ordered LaAs₀.₅Sb₀.₅ (space group R-3m, rhombohedral); r2SCAN meta-GGA; unit-cell edge length a: 4.502 Å; lattice parameter c: 22.20 Å; mass density: 6.067 g/cc; mean nearest-neighbour distance: 3.160 Å; mean interatomic distance between arsenic and its 6 nearest neighbouring atoms: 3.129 Å
Mo₂WTaP₄ (space group Fmm2, orthorhombic); r2SCAN meta-GGA; unit-cell edge length a: 6.431 Å; b lattice parameter: 6.501 Å; lattice parameter c: 11.29 Å; mass density: 9.574 g/cc; mean nearest-neighbour distance: 2.464 Å